First-principles data

crystal; system; theory; remark; result
reaction Rh(acac)(cod)* → Rh(CH3C(O)CHC(CH2)O)(cod)* + H* on Rh(111) precovered with 7.6 O per nm²; 1.57 nm² cell, acac: acetylacetonate, cod: 1,5-cyclooctadiene; optB88-vdW//rev-vdW-DF2; "the same calculation in rev-vdW-DF2 missed its lab check on clean surfaces' barriers; the layer rearranges into a higher form than its reference, and a lower one may exist; the layer has a lower arrangement that the search missed; the search may have missed a lower arrangement of the layer"; energy barrier for the surface reaction from the adsorbed initial state 1.08 eV
the reaction SiI3OC(CH3)(CHC(CH3)(O))* → SiI2OC(CH3)(CHC(CH3)(O))* + I* on Ni/Si-terminated NiSi(010) (axes b < a < c); -; optB88-vdW//rev-vdW-DF2; "the same calculation in rev-vdW-DF2 missed its lab check; a lower, chelated state may have been missed; the barrier may be too low, as DFT didn't follow the whole path; it probably has a faster way to split"; energy barrier for the surface reaction from the adsorbed initial state 0.30 eV
the reaction SiH3Cl* → SiH3* + Cl* on Si-terminated TaSi2(10-12) precovered with 7.9 CH3 per nm²; 1.53 nm² cell; RPBE//rev-vdW-DF2; "the surface itself rearranges; an adsorbed state may be short-lived; it may split as it lands; the layer has a lower arrangement that the search missed; the barrier may be far too high, as the path may not begin at the reactant's lowest pose; the saddle has no imaginary mode on a rigid slab; further bonds break past the saddle; the reactant is unbound in this method, so this means little"; energy barrier for the surface reaction from the adsorbed initial state 1.05 eV
decomposition of surface-bound CH₃CH(CH₃)OH to surface-bound CH₃CH(CH₃)O and H on Mo(110) with 10.7 coadsorbed CO per nm²; 1.12 nm² surface supercell; rev-vdW-DF2; this method missed its lab check on clean surfaces' barriers; "energy barrier for the surface reaction from the adsorbed initial state 0.86 eV; transition-state energy referenced to the vapor-phase reactant 0.62 eV"
decomposition of surface-bound HCHO to surface-bound HCO and H on Ru(0001) with 9.8 coadsorbed CO per nm²; 1.02 nm² surface supercell; r²SCAN+rVV10//rev-vdW-DF2; the same calculation in rev-vdW-DF2 missed its lab check on clean surfaces' barriers; "energy barrier for the surface reaction from the adsorbed initial state 0.33 eV; ETS − E(separately adsorbed products) 0.73 eV; change in apparent activation energy relative to the clean surface, both measured from the gas phase 0.55 eV"
splitting of adsorbed Al(CH3)2Cp into adsorbed Al(CH₃)₂ and adsorbed cyclopentadienyl on Al/Rh-terminated RhAl(110); -; rev-vdW-DF2; "this method missed its lab check; an adsorbate's ring lies on the surface, and has nearly left its metal; only an estimate, as no saddle converged"; energy barrier for the surface reaction from the adsorbed initial state 0.31 eV
bond-breaking step that turns adsorbed Ru(C₂H₅)Cl₃ into adsorbed Ru(C₂H₄)Cl₃ plus hydrogen adatom on Al/Ru-terminated RuAl(110); -; optB88-vdW//rev-vdW-DF2; the same calculation in rev-vdW-DF2 missed its lab check; energy barrier for the surface reaction from the adsorbed initial state 0.77 eV
reaction AlH3(N(CH3)3)* → AlH2(N(CH3)3)* + H* on Ir(111) precovered with 3.1 acac per nm²; 1.61 nm² cell, acac: acetylacetonate; rev-vdW-DF2; "this method missed its lab check on clean surfaces' barriers; a bond is so stretched that an adsorbate may be little more than its pieces; the layer rearranges into a higher form than its reference, and a lower one may exist; an adsorbed state may be short-lived; it may split as it lands; the layer has a lower arrangement that the search missed; the search may have missed a lower arrangement of the layer"; energy barrier for the surface reaction from the adsorbed initial state 0.27 eV
reaction Si₂Cl₆* → SiCl₂SiCl₃* + Cl* on Si-terminated tetragonal MoSi₂(112) precovered with 1.8 C₆H₆ per nm²; 1.65 nm² surface supercell; optB88-vdW//rev-vdW-DF2; the same calculation in rev-vdW-DF2 missed its lab check on clean surfaces' barriers; "energy barrier for the surface reaction from the adsorbed initial state 0.65 eV; transition-state energy referenced to the vapor-phase reactant -0.33 eV"
bond-breaking step that turns adsorbed CH₃CH₂CH into adsorbed CH₃CH₂C plus hydrogen adatom on Si/Ti-terminated Ti₅Si₃(0001); -; optB88-vdW//rev-vdW-DF2; "the same calculation in rev-vdW-DF2 missed its lab check; the program warned about an electronic state"; energy barrier for the surface reaction from the adsorbed initial state 0.50 eV
the reaction Cu(vtms)* → Cu* + vtms* on Al/Cu-terminated θ-CuAl2(101); vtms: vinyltrimethylsilane, SiC5H12; RPBE//rev-vdW-DF2; the saddle has no imaginary mode on a rigid slab; energy barrier for the surface reaction from the adsorbed initial state 0.48 eV
H loss from adsorbed SiH₂I₂ to give SiHI₂* and H* on the Co/Si termination of CoSi(100) after preadsorption of 5.1 I atoms nm⁻²; 1.17 nm² surface supercell; r²SCAN+rVV10//rev-vdW-DF2; "the same calculation in rev-vdW-DF2 missed its lab check on clean surfaces' barriers; it may split as it lands; the layer rearranges into a higher form than its reference, and a lower one may exist; the search may have missed a lower arrangement of the layer; the slab's lower magnetic state isn't used"; energy barrier for the surface reaction from the adsorbed initial state 0.35 eV
the reaction CH4* → CH3* + H* on Al-terminated Al3Ti(110) precovered with 8.6 CH3 per nm²; 1.4 nm² cell; r²SCAN+rVV10//rev-vdW-DF2; "the same calculation in rev-vdW-DF2 missed its lab check on clean surfaces' barriers; the surface itself rearranges; the layer rearranges into a lower form than its reference; an adsorbed state may be short-lived; the layer has a lower arrangement that the search missed; counts from the reactant's rearranged layer; the top may be too high, as its layer is in a higher form than the reactant's; the layer is metastable"; energy barrier for the surface reaction from the adsorbed initial state 2.77 eV
the reaction SiI2CH3* → CH3* + SiI2* on Si-terminated Mo5Si3(110); -; RPBE//rev-vdW-DF2; -; energy barrier for the surface reaction from the adsorbed initial state 1.09 eV
reaction Ti(N(CH3)2)2Cl2* → Ti(N(CH3)2)Cl2* + N(CH3)2* on Si-terminated C54-TiSi2(111) precovered with 8.8 Si per nm²; 1.36 nm² surface supercell; optB88-vdW//rev-vdW-DF2; "the same calculation in rev-vdW-DF2 missed its lab check on clean surfaces' barriers; DFT didn't follow the whole path"; "energy barrier for the surface reaction from the adsorbed initial state 0.31 eV; transition-state energy referenced to the vapor-phase reactant -0.66 eV"
elementary step CH₂OH* → CH₂* + OH* over silicon-terminated ZrSi₂(021) indexed with c < a < b; -; optB88-vdW//rev-vdW-DF2; the same calculation in rev-vdW-DF2 missed its lab check; energy barrier for the surface reaction from the adsorbed initial state 0.99 eV
the reaction Al(EtCp)I* → Al(EtCp)* + I* on Al-terminated Ni2Al3(10-11); -; rev-vdW-DF2; this method missed its lab check; energy barrier for the surface reaction from the adsorbed initial state 0.06 eV
the reaction CH3NCH* → CH2NCH* + H* on Pt(111); -; rev-vdW-DF2; this method missed its lab check; energy barrier for the surface reaction from the adsorbed initial state 0.85 eV
the reaction SiF3I* → SiF2I* + F* on Si-terminated HfSi(210) (axes b < c < a); -; rev-vdW-DF2; "this method missed its lab check; only an estimate, as no saddle converged"; "energy barrier for the surface reaction from the adsorbed initial state 0.43 eV; transition-state energy referenced to the vapor-phase reactant -0.27 eV"
bond scission in SiH₃CH₃* to give CH₃* and SiH₃* on Si-terminated Mo₃Si(110) with a pre-existing I adlayer of 5.9 atoms per nm²; 1.35 nm² surface supercell; optB88-vdW//rev-vdW-DF2; "the same calculation in rev-vdW-DF2 missed its lab check on clean surfaces' barriers; the layer rearranges into a higher form than its reference, and a lower one may exist"; "energy barrier for the surface reaction from the adsorbed initial state 1.81 eV; transition-state energy referenced to the vapor-phase reactant 1.51 eV"
reaction Ni(CH2CHCH2)(Cp)* → Ni(cyclo[CCHCHCHCH])(CH2CHCH2)* + H* on Si-terminated NiSi2(111) precovered with 2.6 N(CH3)2 per nm²; 1.15 nm² surface supercell; r²SCAN+rVV10//rev-vdW-DF2; the same calculation in rev-vdW-DF2 missed its lab check on clean surfaces' barriers; "energy barrier for the surface reaction from the adsorbed initial state 1.21 eV; transition-state energy referenced to the vapor-phase reactant -0.24 eV; change in apparent activation energy relative to the clean surface, both measured from the gas phase 0.60 eV"
dissociation of adsorbed Al(CH₃CH(CH₂)CH₃)F into adsorbed Al(CH₃CH(CH₂)CH₃) and adsorbed F on the Al-terminated NiAl(100) surface; -; r²SCAN+rVV10//rev-vdW-DF2; the same calculation in rev-vdW-DF2 missed its lab check; energy barrier for the surface reaction from the adsorbed initial state 0.50 eV
reaction NiCl₂* → NiCl* + Cl* on Ni-terminated δ-Ni₂Si(100) (axes b < a < c) precovered with 5.7 I per nm²; 1.05 nm² surface supercell; rev-vdW-DF2; "this method missed its lab check on clean surfaces' barriers; it may split as it lands; the barrier may be too low, as DFT didn't follow the whole path"; energy barrier for the surface reaction from the adsorbed initial state 0.89 eV
reaction SiH₄* → SiH₃* + H* on Si-terminated tetragonal WSi₂(112) precovered with 4.8 CH₃ per nm²; 1.24 nm² surface supercell; RPBE//rev-vdW-DF2; "the saddle is mainly another motion than the bond's breaking; the reactant is unbound in this method, so this means little"; energy barrier for the surface reaction from the adsorbed initial state 1.35 eV
bond-breaking step that turns adsorbed CHNH₂ into adsorbed CNH₂ plus hydrogen adatom on Co/Si-terminated CoSi₂(110); -; r²SCAN+rVV10//rev-vdW-DF2; the same calculation in rev-vdW-DF2 missed its lab check; energy barrier for the surface reaction from the adsorbed initial state 1.03 eV
reaction Al(CH3)* → Al* + CH3* on Al/Ir-terminated IrAl(110) precovered with 9.8 Al per nm²; 1.02 nm² surface supercell; rev-vdW-DF2; "this method missed its lab check on clean surfaces' barriers; an adsorbed state may be short-lived; the search may have missed a lower arrangement of the layer"; energy barrier for the surface reaction from the adsorbed initial state 0.47 eV
Al(CH₃)₂Cl(ads) → Al(CH₃)Cl(ads) + CH₃(ads) on CoAl(110) (Al/Co termination, Al precoverage 14.3 nm⁻²); 0.91 nm² surface supercell; RPBE//rev-vdW-DF2; it may split as it lands; energy barrier for the surface reaction from the adsorbed initial state 0.03 eV
reaction Mo((CH3)3CNH2)((CH3)3CN)(NH)* → Mo((CH3)3CN)(NH)* + (CH3)3CNH2* on Mo/N-terminated β-Mo2N(001); -; optB88-vdW//rev-vdW-DF2; the same calculation in rev-vdW-DF2 missed its lab check; energy barrier for the surface reaction from the adsorbed initial state 0.50 eV